Simulation summary

## Al5Sb3Te3 (Pmm2), +1.5% biaxial strain in the (001) plane
HSE06 results
longest distance from Te to its first shell of neighbours: 2.706 Å
strain normal to the (001) plane: -1.290 %

## Hf2S2SeTe (#8), at 1 GPa
r²SCAN+D3(BJ) results
longest distance from Te to its first shell of neighbours: 2.868 Å
change in volume: -3.242 %

## Mg3YTe4 (magnesium yttrium telluride) (#65), (001)-plane biaxial strain: +1%
r2SCAN results
longest distance from Te to its first shell of neighbours: 3.112 Å
strain normal to the (001) plane: -0.669 %

## C6H8B2Te4 (P-1)
HSE06+D3 results
longest distance from Te to its first shell of neighbours: 1.666 Å

## Al2Ga2AgCu3Te8 (#5), (001)-plane biaxial strain: +0.8%
HSE06 results
longest distance from Te to its first shell of neighbours: 2.754 Å
strain normal to the (001) plane: -0.760 %

## Ge4SeTe3 (#6), -1.6% uniaxial deformation along [100]
r²SCAN+rVV10 results
longest distance from Te to its first shell of neighbours: 3.313 Å
mean transverse strain: 0.334 %

## Pb3SnTe4 (C2/m), +0.5% biaxial strain in the (001) plane
r2SCAN results
longest distance from Te to its first shell of neighbours: 3.283 Å
strain normal to the (001) plane: -0.316 %

## SnSeTe (#12), (100)-plane biaxial strain: +1%
PBEsol results
longest distance from Te to its first shell of neighbours: 3.256 Å
strain normal to the (100) plane: -1.524 %

## PtHf3S4Te4 (#10), (100)-plane biaxial strain: +3%
r²SCAN+D3(BJ) results
longest distance from Te to its first shell of neighbours: 2.961 Å
strain normal to the (100) plane: -2.405 %

## Hg8SeTe7 (#25), (001)-plane biaxial strain: +1.2%
r2SCAN results
longest distance from Te to its first shell of neighbours: 2.867 Å
strain normal to the (001) plane: -1.789 %

## C2N2Te3 (Pnma), +3.6% biaxial strain in the (100) plane
r²SCAN+D3(BJ) results
longest distance from Te to its first shell of neighbours: 2.736 Å
strain normal to the (100) plane: -2.687 %

## PtMo3S7Te (#6), +1.2% uniaxial deformation along [100]
r²SCAN+D3(BJ) results
longest distance from Te to its first shell of neighbours: 2.725 Å
mean transverse strain: -0.225 %

## Pt2S2SeTe (#11), at 0.5 GPa
r²SCAN+D3(BJ) results
longest distance from Te to its first shell of neighbours: 2.665 Å
change in volume: -2.273 %

## Pb2Sn2GeSTe4 (#44), (001)-plane biaxial strain: +1%
r2SCAN results
longest distance from Te to its first shell of neighbours: 3.478 Å
strain normal to the (001) plane: -0.068 %

## V3Te2Se4 (#8), +1% uniaxial deformation along [010]
r²SCAN+D3(BJ) results
longest distance from Te to its first shell of neighbours: 2.756 Å
mean transverse strain: -0.315 %

## C12H12N2Te2 (#2), at 3 GPa
HSE06+D3 results
longest distance from Te to its first shell of neighbours: 2.101 Å
change in volume: -16.28 %

## Ag2SiTe3 (#44), -1.5% uniaxial deformation along [100]
r2SCAN results
longest distance from Te to its first shell of neighbours: 2.795 Å

## Mg6Pb2Se4Te3S (#42), (001)-plane biaxial strain: -2%
HSE06 results
longest distance from Te to its first shell of neighbours: 3.055 Å
strain normal to the (001) plane: 2.593 %

## GaBi3S3Te3 (#6), (001)-plane biaxial strain: -1.2%
r²SCAN+rVV10 results
longest distance from Te to its first shell of neighbours: 3.046 Å
strain normal to the (001) plane: 1.536 %

## Bi2TeO6 (#64), +1% uniaxial deformation along [010]
r2SCAN results
longest distance from Te to its first shell of neighbours: 1.957 Å
mean transverse strain: -0.204 %

## SbTeSe4 (#15), (001)-plane biaxial strain: -0.75%
r²SCAN+D3(BJ) results
longest distance from Te to its first shell of neighbours: 2.804 Å
strain normal to the (001) plane: 0.667 %

## Rb2TeSeS4 (#1)
HSE06 results
longest distance from Te to its first shell of neighbours: 2.859 Å

## alpha-As2Te3 (#12), (100)-plane biaxial strain: -2.4%
HSE06+D3 results
longest distance from Te to its first shell of neighbours: 3.236 Å
strain normal to the (100) plane: 1.705 %

## Ge2TeSe6 (#12), (010)-plane biaxial strain: -0.8%
r²SCAN+rVV10 results
longest distance from Te to its first shell of neighbours: 2.769 Å
strain normal to the (010) plane: 0.359 %